Simulation summary

## Nb₄Ta₃C₇ [R3̄m, rhombohedral], Ta-site Ti (site 2 of 2), x_Ti = 16.7%
r2SCAN+SOC results
near-Fermi-level density of states (DOS, window half-width ≈ 0.4 eV): 0.327 states/eV per atom

## In₈Ag₄Eu [C2/m, monoclinic], Ag-site Au, site fraction 1/8
HSEsol results
near-Fermi-level density of states (DOS, window half-width ≈ 0.4 eV): 0.281 states/eV per atom
spin polarization around the Fermi energy: 0.43 %
cell spin magnetic moment: 14.16 Bohr magnetons
largest atomic spin magnetic moment: 7.017 Bohr magnetons

## AlRu₂Nb [Fm3̄m, cubic], Nb-site Li, x_Li = 12.5%
hybrid DFT (HSE06) results
near-Fermi-level density of states (DOS, window half-width ≈ 0.4 eV): 0.303 states/eV per atom

## VCsSe₂ [C2/c, monoclinic], (001) surface plane, 10.6 Å slab
DFT (PBEsol) results
electron affinity χ: 3.66 eV

## GeO (germanium monoxide) [Pmn2₁, orthorhombic], freestanding sheet, 4-layer
r2SCAN+rVV10 results
VBM depth below vacuum: 5.13 eV

## PtNi₈Si₃ [P1, triclinic], dopants on mutually distant sites
DFT (PBEsol) results
near-Fermi-level density of states (DOS, window half-width ≈ 0.4 eV): 0.705 states/eV per atom

## Sn₂Ge₂Si₃ [P1, triclinic], Si-site P (site 5 of 6), site fraction 1/12
PET-OMat-S (machine-learned potential) results
ΔE_sub: -0.02 eV

## InNiPtHf, (110)-oriented film, film thickness ~9 Å
DFT (r2SCAN) results
near-Fermi-level density of states (DOS, window half-width ≈ 0.2 eV): 0.615 states/eV per atom

## Ba3Ag3AlCd2Ge6 [F222]
DFT (PBEsol) results
remark: doubtful: it relaxed to a cell whose proportions differ from the given one's by over 8%
near-Fermi-level density of states (DOS, window half-width ≈ 0.4 eV): 0.270 states/eV per atom
mixing enthalpy with respect to I4̄m2 BaAgAlGe₂ and I4̄m2 BaAgCdGe₂: -7.307 meV per atom

## Co₂Ge (dicobalt germanide) [P4/nmm, tetragonal]
mBEEF results
near-Fermi-level density of states (DOS, window half-width ≈ 0.4 eV): 0.684 states/eV per atom
spin polarization around the Fermi energy: -48.58 %
largest atomic spin magnetic moment: 1.336 Bohr magnetons

## Ti2RuPt5 [Pbam], neutral Ti-on-Ru antisite, 32-atom cell
HSE12s results
near-Fermi-level density of states (DOS, window half-width ≈ 0.4 eV): 0.425 states/eV per atom

## Cr₂Nb₂VTi₂ [C2/m, monoclinic]
MACE-MPA-0 (machine-learned potential) results
heat of formation: 0.08 eV/atom

## GaFe₅P [P4/mmm, tetragonal]
PBEsol+SOC results
near-Fermi-level density of states (DOS, window half-width ≈ 0.4 eV): 0.827 states/eV per atom
largest atomic spin magnetic moment: 2.303 Bohr magnetons
maximum absolute m_orb over all atomic sites: 0.064 Bohr magnetons

## NbPd2 [Immm], In substituting for Nb, 1 in 9
OFR2 results
remark: doubtful: it includes the strain energy of another functional's geometry
ΔE_sub: 0.55 eV

## AlGa₄As₄Sb [R3m, rhombohedral], Al-site Zn, site fraction 1/4
vdW-DF2 results
remark: doubtful: it includes the strain energy of another functional's geometry
ΔE_sub: 0.98 eV

## Ga₆NP₅ [P3m1, trigonal]
HISS results
theoretical max. energy gap near EF: 0.688 eV
theoretical HOMO-LUMO energy gap ΔEHL: 0.688 eV

## Zn₅PdPt₄ [P4/mmm, tetragonal], (101) surface plane, 11.2 Å slab
DFT (r2SCAN) results
surface energy: 1.82 J m⁻²

## ZnRb₂Ge [Cmcm, orthorhombic], neutral Ge-site vacancy, 32 atoms per supercell
PBE0 results
remark: doubtful: a hybrid seldom loses a moment, so this one has probably kept a false state from its start
theoretical max. energy gap near EF: 1.171 eV
theoretical HOMO-LUMO energy gap ΔEHL: 1.171 eV
cell spin magnetic moment: 0.000 Bohr magnetons
largest atomic spin magnetic moment: 0.000 Bohr magnetons

## MgSc2Hf [R-3m], neutral Sc-on-Hf antisite, 36-atom cell
TM results
near-Fermi-level density of states (DOS, window half-width ≈ 0.4 eV): 1.212 states/eV per atom

## La5Ag3 [P4/mmm], (110) surface, 13.3 Å film
DFT (r2SCAN) results
theoretical bandgap: 0.00 eV

## V3Cr2Ru [P4/mmm], (110) surface, 8.2 Å film
HISS results
work function: 4.69 eV

## NbZr₃HfN₅ [Imm2, orthorhombic], (010) surface plane, 6.8 Å slab
DFT (r2SCAN) results
near-Fermi-level density of states (DOS, window half-width ≈ 0.2 eV): 0.341 states/eV per atom

## Cu₆YGe₂ [P4/mmm, tetragonal], neutral B at an interstitial site, 36 atoms per supercell
r2SCAN+rVV10 results
near-Fermi-level density of states (DOS, window half-width ≈ 0.4 eV): 0.308 states/eV per atom

## Ni₃Si₄ [R3̄m, rhombohedral]
DFT (r2SCAN) results
cell parameter a: 3.616 angstrom
unit-cell parameter c: 23.68 angstrom

## Al₃NP₂ [Imm2, orthorhombic], Al-site Pb (next to 2 N), site fraction 1/27
hybrid DFT (HSE06) results
theoretical max. energy gap near EF: 0.916 eV
theoretical HOMO-LUMO energy gap ΔEHL: 0.000 eV

## Zr4In2AlGa [P4/mmm]
DFT (PBEsol) results
near-Fermi-level density of states (DOS, window half-width ≈ 0.4 eV): 0.622 states/eV per atom
mixing enthalpy with respect to P4/mmm Zr₂InAl and P4/mmm Zr₂InGa: 3.360 meV per atom

## Fr2PtH2 [I4/mmm]
DFT (r2SCAN) results
cell parameter a: 4.520 angstrom
unit-cell parameter c: 13.61 angstrom

## K2NaH3Cl6 [C2/m]
TM results
remark: doubtful: it includes the strain energy of another functional's geometry
heat of formation: -1.23 eV/atom

## Ni2InSn2, (100) film, about 9 Å thick ({100} on the underlying tetragonal axes), with Bi for the outermost Sn
HISS+SOC results
work function: 4.25 eV

## BaRhPdBi2 [P21/m]
DFT (PBEsol) results
Debye temperature from elastic constants: 180.1 K

## AlCa₂Sr, (110)-oriented film, thickness t ≈ 8 Å (ordered-cell indices), Y substitution at the outermost Ca sites
DFT (PBEsol) results
work function: 3.17 eV

## Ta₂Hf₂Se₂TeS₅ [Cm, monoclinic]
SevenNet-l3i5 (machine-learned potential) results
remark: doubtful: it includes the strain energy of another functional's geometry
heat of formation: -1.12 eV/atom